First-principles data

r²SCAN predicts that the (110) surface of HfIn [P4/mmm] has a WF of 3.97 eV.

GGA-PBEsol gives a (103)-oriented surface of Ti5Nb3 [P4/mmm] a WF of 4.15 eV.

r2SCAN+rVV10 gives the (11-20) surface of Zr5CuBi3 [P63/mcm] a WF of 4.01 eV.

r²SCAN predicts that a (110)-oriented surface of La2Pd2Al [C2/c] has a WF of 2.33 eV.

r²SCAN gives a (10-11)-oriented surface of Pt2AuPb4 [R-3m] a WF of 3.91 eV.

r²SCAN predicts that a (0001)-oriented surface of GdZrB4 [P6/mmm] has a WF of 3.23 eV.

r²SCAN predicts that the (201) surface of MgSn [P4/mmm] has a WF of 3.74 eV.

r²SCAN gives the (112) surface of TlMn2Se4 [P2/m] a WF of 4.91 eV.

r²SCAN predicts that a (010)-oriented surface of TiW [Cmmm] has a WF of 4.38 eV.

r2SCAN+rVV10 predicts that the (312) surface of TiW7 [P4/mmm] has a WF of 4.28 eV.

r²SCAN gives a (111)-oriented surface of Fe5Ge2B [I4/mcm] a WF of 4.42 eV.

GGA-PBEsol gives a (011)-oriented surface of Hf3SnC [Cmcm] a WF of 3.79 eV.

r2SCAN+rVV10 gives a (101)-oriented surface of Sr4CdTl3 [I4/mmm] a WF of 2.76 eV.

r²SCAN predicts that a (001)-oriented surface of Ta3Al [Cmcm] has a WF of 4.89 eV.

r²SCAN predicts that a (111)-oriented surface of Fe3AlSi2 [P4/mmm] (NM calculation) has a WF of 4.73 eV.

r2SCAN+rVV10 predicts that a (10-10)-oriented surface of Sc6NiTe2 [P-62m] has a WF of 3.44 eV.

r²SCAN gives a (100)-oriented surface of Nb5In [Cmmm] a WF of 4.65 eV.

r²SCAN predicts that a (021)-oriented surface of ZrGe2 (zirconium digermanide) [Cmcm] has a WF of 4.67 eV.

r²SCAN gives a (01-15)-oriented surface of Ti4C3O [R-3m] a WF of 3.70 eV.

r²SCAN gives a (011)-oriented surface of Sm3Mg4Ga4 [Immm] a WF of 3.15 eV.

r²SCAN predicts that a (210)-oriented surface of Nb2CuAl3 [P4332] has a WF of 4.18 eV.

r²SCAN gives a (310)-oriented surface of Hf4NiIr [I422] a WF of 3.86 eV.

r²SCAN gives the (10-7) surface of Tb3Ga8 [C2/m] a WF of 4.12 eV.

r²SCAN gives a (110)-oriented surface of ZrNbRh6 [Fm-3m] a WF of 4.25 eV.

r²SCAN gives a (100)-oriented surface of V5Ge3 [I4/mcm] a WF of 3.54 eV.

r²SCAN predicts that a (010)-oriented surface of TiW4 [C2/m] has a WF of 4.78 eV.

r2SCAN+D4 predicts that a (10-17)-oriented surface of ZnAl [R-3m] has a WF of 4.11 eV.

r²SCAN predicts that the (111) surface of L12 Ni3Ge [Pm-3m] has a WF of 4.91 eV.

r²SCAN predicts that a (310)-oriented surface of Ta4Ru [I4/m] has a WF of 4.67 eV.

r2SCAN+rVV10 gives the (01-11) surface of Pt2In3 [P-3m1] a WF of 4.28 eV.

r²SCAN predicts that the (123) surface of Mn5Co6Si [Immm] has a WF of 4.47 eV.

r²SCAN gives a (221)-oriented surface of ZnAl3 [Pm-3m] a WF of 4.09 eV.